Formula & Space group & Case & Theory & Remark & Result \\
\hline
intermediate of the gas-phase ligand exchange Rh(acac)(cod) + Al(CH3)3 → Rh(CH3)(cod) + Al(acac)(CH3)2 & - & singlet, with both the old and the new bonds; acac: acetylacetonate, cod: 1,5-cyclooctadiene & r²SCAN-D4//ωB97X-D3(BJ) & not checked against measurements & enthalpy at 298 K relative to the separated reactants -80.8 kJ/mol \\
Nb & Im$\bar{3}$m & V$_{Nb}$-mediated Co$_{Nb}$ diffusion, path: the lowest for long-range travel & DFT (PBEsol) & an unconfirmed saddle; this method missed its lab check & lowest principal value of the saddle's elastic dipole less the ground state's orientation average (positive if it expands the crystal) 1.0 eV; middle principal value of the saddle's elastic dipole less the ground state's orientation average (positive if it expands the crystal) 3.7 eV; highest principal value of the saddle's elastic dipole less the ground state's orientation average (positive if it expands the crystal) 3.7 eV \\
β-Si$_{3}$N$_{4}$ & - & Sn-on-Si substitution (Sn$_{Si}$), global-minimum configuration found for each charge state & HSE06 hybrid DFT & not checked against measurements & lowest principal value of the elastic dipole (positive if it expands the crystal) (charge 0) 16.1 eV; middle principal value of the elastic dipole (positive if it expands the crystal) (charge 0) 19.3 eV; highest principal value of the elastic dipole (positive if it expands the crystal) (charge 0) 20.1 eV \\
first-order saddle point on the gas-phase potential energy surface for HF + Si(OCH$_{3}$)(OSiH$_{3}$)$_{3}$ → CH$_{3}$OH + SiF(OSiH$_{3}$)$_{3}$ & - & singlet path; second reactant: a molecular model of a methoxy group; surface modeled: silica & ωB97X-D3(BJ) & - & magnitude of the imaginary frequency 380 cm-1; total Hirshfeld charge on the first reactant's atoms -0.06 e \\